Calculated properties

| Formula | Space group | Method | Remark | Density ρ [g/cm3] |
|---|---|---|---|---|
| Ba$_{2}$SmMoO$_{6}$ | P$\bar{1}$ | r²SCAN+U | - | 6.67 |
| Ti$_{5}$IrZn$_{4}$ | P4/mmm | DFT (r2SCAN) | elastically unstable | 7.61 |
| Ba2Mg3AgSn4 | P-4m2 | DFT (r2SCAN) | - | 5.40 |
| ScNiGe$_{3}$ | Cmmm | DFT (r2SCAN) | - | 6.36 |
| TiMnFeSb | F$\bar{4}$3m | DFT (r2SCAN) | elastically unstable | 7.62 |
| Ti2AlSi2 | P4/mbm | DFT (r2SCAN) | - | 4.01 |
| K$_{3}$Sb$_{4}$O$_{10}$(BO$_{3}$) | P$\bar{1}$ | DFT (r2SCAN) | - | 4.54 |
| Sn$_{2}$SbSe$_{4}$ | Fdd2 | r²SCAN+rVV10 | - | 5.70 |